DFT results

With r2SCAN+rVV10 on r2SCAN geometries, we obtain for cleavage fracture on a (101̄0) plane decorated with F_N substitutional defects in tantalum(III) nitride in P6̄m2 (WC-type structure, 2.95 F per nm² or 1 per 4 primitive surface cells, neutral cell, cleaved between planes 1.70 Å apart, N-terminated on one side and Ta-terminated on the other) (remark: not checked against measurements; r2SCAN probably overstates the clean faces' magnetism) a change in the work of rigid separation from the pure host value, per fluorine atom of -5.70 eV, a critical stress σ_c for rigid cleavage, estimated at the r²SCAN peak-stress opening of 47.9 GPa and an estimated change in peak cohesive stress (σ_max − σ_max,pure)/σ_max,pure at the r2SCAN peak-traction opening of -26.3 %.